DFT results

[DFT-LDA] trigonal MgTlO6I (P312, #149): θD^el = 409.4 K
[DFT (PBEsol)] tetragonal TaCu2 (I4/mmm, #139): θD^el = 294.7 K